Relaxed structures from a DFT study of Si on Sn's site in SnO2 (P42/mnm)

They can include metastable forms, forms that only their symmetry keeps from distorting, and reference structures, such as a clean host or a free molecule. Many lattices were held, and may come from another functional. Learned potentials proposed many of the starting structures, and made any amorphous part.

A supercell with the defect (48 O, 1 Si and 23 Sn atoms), relaxed in r2SCAN:
72
Lattice="0 0 -9.602 -9.5191 0 3.2007 4.7596 9.5191 0" pbc="T T T"
O -0.938 0.918 -7.984
Sn -2.446 2.326 -7.976
O 0.922 3.788 -7.994
O -0.907 5.682 -7.989
Sn 2.328 7.174 -7.975
O 0.849 8.66 -7.797
Si -4.759 0 -6.401
O -3.428 1.323 -6.398
O -8.086 1.467 -6.402
O -1.509 3.262 -6.401
O -6.235 3.359 -6.402
Sn -0.006 4.713 -6.405
Sn -4.753 4.805 -6.397
O 1.476 6.159 -6.4
O -3.25 6.256 -6.401
O 3.327 8.051 -6.399
O -1.331 8.195 -6.404
O -5.608 0.859 -5.005
O 0.848 8.655 -5.005
O -0.909 0.934 -4.81
Sn -7.087 2.344 -4.827
Sn -2.442 2.326 -4.824
O -3.852 3.836 -4.812
O 0.923 3.789 -4.801
O -5.681 5.731 -4.808
O -0.904 5.681 -4.816
Sn -2.313 7.192 -4.826
Sn 2.333 7.171 -4.826
O -3.821 8.6 -4.818
Sn -4.758 -0.001 -3.264
Sn 0 0 -3.2
O -7.994 1.407 -3.219
O -3.318 1.437 -3.202
O -6.177 3.276 -3.219
O -1.482 3.289 -3.226
Sn -0.007 4.734 -3.204
Sn -4.761 4.796 -3.208
O -3.274 6.231 -3.225
O 1.42 6.241 -3.218
O -1.437 8.078 -3.2
O 3.242 8.109 -3.22
Sn -4.742 9.51 -3.203
O -5.656 0.917 -1.6
O -0.931 0.933 -1.606
Sn -7.107 2.363 -1.6
Sn -2.385 2.393 -1.601
O 0.933 3.816 -1.608
O -3.837 3.851 -1.604
O -5.692 5.703 -1.592
O -0.922 5.667 -1.595
Sn -2.374 7.126 -1.598
Sn 2.348 7.156 -1.6
O -3.828 8.585 -1.594
O 0.897 8.601 -1.6
Sn -0.017 0.008 0.004
O -8.001 1.41 0.02
O -3.322 1.441 0
O -6.179 3.278 0.019
O -1.485 3.287 0.025
Sn 0.002 4.723 0.008
Sn -4.752 4.785 0.004
O -3.277 6.229 0.026
O 1.418 6.243 0.02
O -1.441 8.081 0.002
O 3.235 8.112 0.019
Sn -4.76 0 0.065
Sn -7.092 2.347 1.626
O -3.855 3.838 1.616
O -5.682 5.729 1.601
Sn -2.317 7.192 1.624
O -3.85 8.585 1.61
O -5.607 0.864 1.805

A supercell with the defect (48 O, 1 Si and 23 Sn atoms), relaxed in HSE06:
72
Lattice="0 0 -9.602 -9.5191 0 3.2007 4.7596 9.5191 0" pbc="T T T"
O -0.937 0.916 -7.986
Sn -2.446 2.326 -7.976
O 0.919 3.794 -7.994
O -0.907 5.68 -7.99
Sn 2.33 7.173 -7.975
O 0.848 8.661 -7.8
Si -4.759 0 -6.401
O -3.426 1.327 -6.398
O -8.083 1.468 -6.402
O -1.512 3.259 -6.401
O -6.235 3.352 -6.402
Sn -0.006 4.715 -6.405
Sn -4.754 4.803 -6.397
O 1.476 6.166 -6.4
O -3.248 6.26 -6.401
O 3.324 8.05 -6.4
O -1.334 8.191 -6.404
O -5.607 0.858 -5.001
O 0.848 8.656 -5.001
O -0.91 0.928 -4.81
Sn -7.09 2.345 -4.827
Sn -2.441 2.326 -4.823
O -3.852 3.838 -4.811
O 0.921 3.794 -4.801
O -5.678 5.724 -4.808
O -0.903 5.678 -4.816
Sn -2.313 7.192 -4.825
Sn 2.335 7.17 -4.825
O -3.823 8.603 -4.816
Sn 0.001 9.518 -3.264
Sn 0 0 -3.2
O -7.997 1.413 -3.219
O -3.317 1.438 -3.202
O -6.182 3.275 -3.22
O -1.484 3.287 -3.224
Sn -0.007 4.734 -3.204
Sn -4.76 4.793 -3.208
O -3.272 6.232 -3.222
O 1.426 6.241 -3.218
O -1.439 8.077 -3.202
O 3.245 8.102 -3.219
Sn -4.743 9.51 -3.204
O -5.657 0.915 -1.6
O -0.93 0.929 -1.606
Sn -7.107 2.363 -1.601
Sn -2.385 2.392 -1.601
O 0.929 3.82 -1.605
O -3.84 3.851 -1.603
O -5.688 5.699 -1.594
O -0.92 5.668 -1.597
Sn -2.375 7.127 -1.599
Sn 2.348 7.156 -1.599
O -3.829 8.59 -1.594
O 0.898 8.603 -1.599
Sn -0.017 0.008 0.004
O -8.004 1.417 0.02
O -3.321 1.442 0.003
O -6.185 3.278 0.018
O -1.488 3.286 0.023
Sn 0 4.725 0.008
Sn -4.752 4.785 0.004
O -3.276 6.232 0.024
O 1.423 6.243 0.021
O -1.442 8.08 0.003
O 3.238 8.105 0.019
Sn -4.76 0.001 0.065
Sn -7.094 2.348 1.626
O -3.856 3.84 1.616
O -5.681 5.725 1.601
Sn -2.318 7.193 1.623
O -3.85 8.59 1.611
O -5.607 0.863 1.801

A supercell with the defect (48 O, 1 Si and 23 Sn atoms), relaxed in PBEsol:
72
Lattice="0 0 -9.602 -9.5191 0 3.2007 4.7596 9.5191 0" pbc="T T T"
O -0.933 0.922 -7.983
Sn -2.448 2.325 -7.975
O 0.915 3.78 -7.993
O -0.9 5.686 -7.99
Sn 2.327 7.175 -7.975
O 0.844 8.657 -7.796
Si -4.759 0 -6.401
O -3.424 1.318 -6.398
O -8.083 1.466 -6.402
O -1.517 3.267 -6.401
O -6.245 3.368 -6.402
Sn -0.006 4.712 -6.405
Sn -4.753 4.806 -6.397
O 1.486 6.15 -6.4
O -3.242 6.251 -6.401
O 3.324 8.052 -6.399
O -1.335 8.2 -6.404
O -5.603 0.861 -5.006
O 0.842 8.652 -5.006
O -0.9 0.94 -4.811
Sn -7.085 2.343 -4.826
Sn -2.444 2.324 -4.825
O -3.859 3.832 -4.812
O 0.916 3.782 -4.801
O -5.674 5.738 -4.809
O -0.897 5.685 -4.816
Sn -2.311 7.193 -4.826
Sn 2.331 7.172 -4.825
O -3.826 8.596 -4.819
Sn 0.001 9.518 -3.265
Sn 0 0 -3.2
O -7.983 1.399 -3.218
O -3.313 1.434 -3.201
O -6.18 3.278 -3.219
O -1.489 3.293 -3.228
Sn -0.007 4.732 -3.204
Sn -4.763 4.798 -3.208
O -3.267 6.228 -3.227
O 1.423 6.238 -3.218
O -1.441 8.08 -3.198
O 3.233 8.117 -3.22
Sn -4.74 9.509 -3.203
O -5.648 0.92 -1.6
O -0.925 0.939 -1.606
Sn -7.105 2.361 -1.6
Sn -2.384 2.396 -1.602
O 0.929 3.81 -1.609
O -3.842 3.851 -1.605
O -5.688 5.708 -1.591
O -0.917 5.667 -1.595
Sn -2.375 7.123 -1.598
Sn 2.346 7.157 -1.6
O -3.834 8.58 -1.593
O 0.89 8.598 -1.6
Sn -0.019 0.009 0.004
O -7.992 1.402 0.02
O -3.318 1.439 -0.001
O -6.182 3.28 0.018
O -1.491 3.29 0.027
Sn 0.004 4.72 0.008
Sn -4.752 4.787 0.005
O -3.27 6.226 0.029
O 1.421 6.24 0.019
O -1.446 8.084 0.001
O 3.224 8.12 0.019
Sn -4.76 0 0.065
Sn -7.09 2.346 1.625
O -3.862 3.834 1.616
O -5.675 5.736 1.602
Sn -2.315 7.194 1.625
O -3.859 8.578 1.611
O -5.602 0.867 1.807

A supercell with the defect (48 O, 1 Si and 23 Sn atoms), relaxed in RPBE:
72
Lattice="0 0 -9.602 -9.5191 0 3.2007 4.7596 9.5191 0" pbc="T T T"
O -0.93 0.931 -7.981
Sn -2.45 2.323 -7.974
O 0.915 3.77 -7.991
O -0.897 5.692 -7.99
Sn 2.323 7.176 -7.975
O 0.842 8.652 -7.791
Si -4.759 0 -6.401
O -3.425 1.308 -6.398
O -8.084 1.462 -6.403
O -1.521 3.276 -6.401
O -6.25 3.381 -6.402
Sn -0.007 4.709 -6.405
Sn -4.752 4.809 -6.397
O 1.492 6.137 -6.4
O -3.237 6.242 -6.401
O 3.326 8.056 -6.399
O -1.334 8.211 -6.404
O -5.6 0.866 -5.01
O 0.84 8.646 -5.01
O -0.893 0.952 -4.812
Sn -7.082 2.342 -4.827
Sn -2.446 2.323 -4.826
O -3.862 3.826 -4.812
O 0.915 3.772 -4.801
O -5.674 5.749 -4.811
O -0.894 5.691 -4.817
Sn -2.308 7.195 -4.827
Sn 2.329 7.174 -4.825
O -3.828 8.588 -4.821
Sn 0.001 9.518 -3.266
Sn 0 0 -3.2
O -7.975 1.387 -3.219
O -3.311 1.428 -3.199
O -6.178 3.283 -3.219
O -1.491 3.3 -3.231
Sn -0.006 4.73 -3.205
Sn -4.765 4.802 -3.208
O -3.266 6.221 -3.23
O 1.422 6.233 -3.218
O -1.443 8.085 -3.197
O 3.225 8.129 -3.221
Sn -4.738 9.508 -3.203
O -5.644 0.927 -1.6
O -0.922 0.949 -1.607
Sn -7.104 2.361 -1.6
Sn -2.383 2.399 -1.602
O -3.841 3.849 -1.606
O 0.93 3.802 -1.611
O -5.689 5.716 -1.589
O -0.917 5.669 -1.594
Sn -2.375 7.119 -1.598
Sn 2.345 7.158 -1.6
O -3.837 8.57 -1.592
O 0.886 8.591 -1.6
Sn -0.02 0.01 0.003
O -7.984 1.389 0.021
O -3.316 1.434 -0.003
O -6.18 3.285 0.019
O -1.492 3.297 0.03
Sn 0.007 4.716 0.009
Sn -4.752 4.788 0.005
O -3.268 6.219 0.032
O 1.419 6.235 0.019
O -1.448 8.091 -0.001
O 3.217 8.132 0.02
Sn -4.76 0 0.067
Sn -7.087 2.345 1.625
O -3.864 3.827 1.617
O -5.673 5.747 1.601
Sn -2.313 7.196 1.626
O -3.865 8.566 1.612
O -5.598 0.872 1.811
